Within WC, the point defect Va_Sn^0 in Zn2SnSe4 (#111) (cell size N_atoms = 28) is found to have a computed width of the largest electronic gap close to E_F of 0.678 eV and a computed energy separation between the highest filled and lowest empty states of 0.678 eV.
CuAlSTe (#24) was studied in vdW-DF-cx, where its computed width of the largest electronic gap close to E_F equals 0.954 eV and its computed energy separation between the highest filled and lowest empty states equals 0.954 eV.
Within HSE06, the point defect O_Cl (next to 2 Mn) in Fr2MnCl4 (#139) (on 1 of 16 sublattice sites) is found to have a computed width of the largest electronic gap close to E_F of 2.783 eV, a computed energy separation between the highest filled and lowest empty states of 2.783 eV, a cell spin magnetic moment of 1 μB and a highest spin magnetic moment among all atomic sites of 4.554 μB.
Within HSEsol, the point defect Au_Zn (site 2 of 2) in Mg4Zn3O7 (#166) (11.1% Au substitution) (remark: doubtful) is found to have a computed width of the largest electronic gap close to E_F of 1.776 eV.